Computed values

amorphous InGaZnO4 generated with a cooling rate of 270 K/ps, Zn atom (bonded to 4 O at 1.88 to 2.09 Å), defect-free, melt-quenched sample 8 by LAK on r2SCAN geometries (remark: such values missed their lab check; a learned potential made the glass) -> ⁶⁷Zn quadrupole coupling constant (C_Q) -26.6 MHz
SiO2(101) surface in the α-cristobalite phase with a silanol number of 4.9 OH/nm² (single silanols), etch step (*O)HfF3 + HF(g) → *OH + HfF4(g) (HF breaking the last Hf-O back bond; once the site has reacted with 2 HF; Hf in place of the reacting Si atom; the site also has a dative bond to *OH), A_cell = 1.63 nm² by HSE06-D3(BJ)//r2SCAN+rVV10 (remark: the reference surface relaxed to a lower form) -> calculated initial thin-slab band gap including surface states 7.76 eV, slab HOMO energy vs. vacuum before the reaction step -9.44 eV, vacuum-referenced lowest unoccupied eigenvalue of the slab prior to the step -1.68 eV, calculated band gap E_g of the thin slab after reaction (surface states included, any gas-phase product removed) 7.29 eV, E_HOMO of the reacted slab (E_vac = 0, any gas product removed) -8.57 eV, bottom of the slab's unoccupied states relative to vacuum at the end of the step, with any evolved gas removed -1.28 eV
Si(100)-(2×1), with one H on each dimer atom, C atom (in C6H19AlN3; bonded to 3 H and N; C-N 1.48 Å; one of 2 alike) of reacted Al(NMe2)3 (turned into C6H19AlN3 (with H from the slab, on Si)), coverage 0.85 per nm² by PBEsol ΔSCF on r2SCAN+rVV10 geometries (remark: not checked against measurements; other products may be lower) -> C 1s binding energy shift relative to C bonded to 3 H and N in gas-phase Al(NMe2)3 -0.20 eV
S in place of an interfacial Al atom in the NiAl(110)/Ru(0001) coincidence cell, Al-site substitution 0.7 Å from the interfacial plane, one impurity atom per 0.93 nm², supercell of 8:15 surface unit cells, 30° in-plane rotation, -0.2% and -2.2% strain applied to Ru by r²SCAN (remark: not checked against measurements; an idealized interface, with no sites tried inside the Ru) -> impurity segregation energy with respect to a substitutional lattice site in bulk NiAl (negative if bound) -0.84 eV
wurtzite AlN (P63mc), Cd on Al's site, net spin 2 μB at charge +1 and 1 μB at charge 0 by DD-r2SCAN -> generalized coordinate change ΔQ, charge states +1/0 1.23 amu^½ Å, largest atomic displacement between the +1 and 0 charge states 0.09 angstrom
single Ga-for-Rh substitution 0.8 Å deep in Si-terminated RhSi(011) (MnP prototype), lattice parameters b < a < c by BEEF-vdW on rescaled rev-vdW-DF2 geometries (remark: the same calculation in rev-vdW-DF2 missed its lab check on pure metals) -> ΔE_sub (Ga from GaH3(g) − 3/2 H2(g), Rh to Rh(s)) 0.24 eV
Ge (Fd-3m) with As on 3.12% of the Ge sites (1.4×10²¹ cm⁻³), periodic array of neutral dopants, at the undoped r2SCAN lattice, no spin-orbit coupling, conduction band edge taken at L by HSE06 on r2SCAN geometries (remark: not checked against measurements; the band edge that is followed isn't the host's outermost in this method) -> calculated host E_g without dopants 0.733 eV
the reaction CH2CHC* → CH2CC* + H* on Ir(211) by rev-vdW-DF2 -> d(C–H) at the transition state for the bond being cleaved 1.50 angstrom, ν_imag of the transition state (magnitude, slab frozen) 853 cm-1, net Bader charge of the adsorbate at the transition state -0.47 e, ΔZPE‡ (forward) -0.13 eV
Mo (Im-3m), randomly placed interstitial O atoms, 12.0 per 100 lattice sites by GGA-PBEsol -> N(E_F) 0.67 states/(eV atom)
amorphous HfO2 with 6.7 OH per nm², reaction aniline → aniline* (which only swaps a proton with the surface), 1.19 nm² cell, gas at 10 Pa by transition-state theory on r2SCAN+rVV10 (remark: this method missed its lab check on sticking probabilities; one patch of a glass that a learned potential made; the saddle may be that of another motion; the step only swaps a proton, and leaves the molecule whole; with estimated vibrations) -> Arrhenius parameter E_a for the rate constant from the adsorbed state at 250 °C 1.10 eV, log10(A / s⁻¹) for the reaction from the adsorbed state at 250 °C 13.1, log10 of the first-order rate constant for reaction of the adsorbed species, in s⁻¹, at 250 °C 2.5, log10 of the forward rate per site in s⁻¹ at 250 °C, ignoring the reverse reaction 0.9
amorphous In-Ga-Zn oxide (In:Ga:Zn = 1:2:1), Ga atom (bonded to 5 O; 3.54 Å from the defect) at interstitial H (charge -1; as a hydroxyl; nearest metals In at 2.5 Å, In at 2.6 Å, In at 2.6 Å, Ga at 2.9 Å and In at 3.0 Å) by r²SCAN (remark: not checked against measurements; a learned potential made the glass; it may ionize in a larger cell; metals trap two of the electrons, and in HSE06 such forms are almost never as stable as charge +1; includes a lasting rearrangement of the glass; without the cell's charged background, about 0.2 eV higher per unit of positive charge; with the core hole its sign may differ) -> Ga 1s binding energy shift in the initial-state approximation, relative to the Ga mean in the pristine film 0.09 eV, defect-induced initial-state shift in the Ga 1s binding energy of the same atom -0.02 eV
aqueous-phase Si–Ge bond scission in the SiGe cluster model SiH2(GeH3)-GeH3 by HO2⁻ without O–O cleavage in the anion, 3 added explicit waters, c(etchant) = 1 mol/L, along the associative path by ωB97M-V/SMD//B3LYP-D4 (remark: this method missed its lab check) -> relative electronic energy of the pre-reactive complex (separated reactants set to zero) -26.3 kJ/mol, electronic energy of the first transition state (Si-O bond formation) relative to the separated reactants -28.1 kJ/mol, electronic energy ΔE of the first intermediate (an adduct) with the separated reactants as zero -39.4 kJ/mol, INT2 electronic energy relative to infinitely separated reactants (bond broken, new substituent on the central atom) -26.2 kJ/mol, electronic energy of the third transition state (hydrogen transfer) with respect to the separated reactants -0.3 kJ/mol, electronic energy of the product complex relative to the isolated reactants -99.0 kJ/mol
amorphous SiO2 on amorphous InGaZnO4 (model 2), In atom (bonded to 5 O at 2.07 to 2.23 Å; 4.9 Å into the amorphous InGaZnO4 from the interface) in a stack by r2SCAN ΔSCF on HSE06 geometries (remark: atoms' shifts narrowly missed their lab check; one small model of the interface) -> In 3d chemical shift from the average binding energy in the bulk-like region of the amorphous InGaZnO4 -0.18 eV
fluorine-modified α-Al2O3(0001) (10.2 O/nm² of the bare surface replaced, each by 2 F), reaction O(surface) + F2(g) → 2 F(surface) + 1/2 O2(g), 1.37 nm² slab cell by rev-vdW-DF2//r2SCAN+rVV10 (remark: not checked against measurements; a rebuilt layer, which a real surface needn't reach) -> average reaction energy from zero to this coverage -4.91 eV
bixbyite In2O3 (Ia-3), C on O's site next to C on O's site, charge +4, C1 symmetry, local vibrational mode: the 4th highest of 6 found about its light atoms by r²SCAN (remark: its lab check passed, but had no case like this; further local modes may be missing) -> mode frequency (harmonic) 815 cm-1, harmonic wavenumber for ¹²C → ¹³C isotopic substitution at both C sites of the defect 788 cm-1
gas-phase reaction Ta(iPr)Cl4 → TaCl4 + iPr by ωB97M-V//PBE0-D3(BJ) -> bond dissociation enthalpy, ΔH_298 191.1 kJ/mol, reaction Gibbs free energy at 298 K and 1 bar 134 kJ/mol, reaction Gibbs free energy at 500 K and 1 bar 96 kJ/mol, reaction Gibbs free energy at 700 K and 1 bar 59 kJ/mol
MgCp2 adsorbed on Ge(100)-(2×1), with one Cl on each dimer atom, coverage 0.78 per nm², intact by r2SCAN+rVV10 (remark: at best metastable, as a reacted form is lower in r2SCAN+rVV10) -> nearest nonbonded approach of adsorbate Mg to surface Cl 3.92 angstrom
gaseous ICl2⁺, singlet, cation of: iodine dichloride by ωB97X-D3(BJ) -> I–Cl distance (center to ligand) 2.244 angstrom, chlorine–iodine–chlorine angle 101 degrees
a free-standing (010) film of 6 cation layers cut from monoclinic (P21/c) ZrO2, with 1 × (O replaced by 2 Cl) on each face per 27 Å² cell by r2SCAN+rVV10 (remark: not checked against measurements) -> average surface M–Cl_2c bond length 2.58 angstrom, average Bader charge of 2-fold coordinated surface Cl -0.64 e, average surface M–O_2c bond length 1.93 angstrom, average Bader charge of 2-fold coordinated surface O -1.15 e, average surface M–O_3c bond length 2.09 angstrom, average Bader charge of 3-fold coordinated surface O -1.31 e
bromellite (beryllium oxide), Ge_{Be} defect by r2SCAN with HSE06 band edges (remark: an unsure finite-size correction; a charge may not be stable; such peaks were too low in GaN) -> peak emission energy E_em for hole capture at charge +1 (if radiative) 3.18 eV
electron-induced dipolar dissociation of gaseous GeBrI into Br⁻ and GeI⁺ by CCSD(T)//ωB97X-D3(BJ) (remark: not checked against measurements) -> thermochemical threshold at 0 K 7.21 eV
H-precovered Si(001)-(2×1), reaction site excepted, with one C atom as the nearest non-bonded top-layer neighbour of like type, reaction SiHCl3(g) → SiHCl2* + Cl* (dissociative adsorption) at the two atoms of one dimer (bare Si and bare Si), in-plane supercell area 2.36 nm² by HSE06-D3(BJ)//r2SCAN+rVV10 (remark: not checked against measurements) -> E_ads before reaction (negative = bound) -0.61 eV, overall reaction energy, from the separated reactants to the product -2.66 eV
zinc-blende Si0.5Ge0.5, Si_{i} defect, an ordered alloy, charge -1, spin 1/2, about C1 symmetry, nucleus: Si with 4 Ge at 2.40 to 2.41 Å, 2.96 Å from the atom with the most spin, mean of 2 alike by DD-PBE0 on HSE06 geometries (remark: the state is in doubt; probably depends on the cell's size) -> net unpaired spin inside the atomic Voronoi polyhedron 0.029 electrons
[Ge(H2O)4]2+ (solvent: water), distorted seesaw, singlet by B3LYP-D4/C-PCM with no outer waters -> internuclear distance between the most positively charged H and the O bonded to it 0.976 angstrom, E_ZPE 257.7 kJ/mol, number of atoms coordinated to Ge 4